Compound, Space group, System, Theory, Mean outward shift of the defect site's first shell of neighbours [Å], Largest shift of a host atom [Å]
Pt2AuCu9 intermetallic, "P4/mmm, #123", "neutral Pt_Cu (site 4 of 4), 48-atom cell", r²SCAN, 0.039, 0.090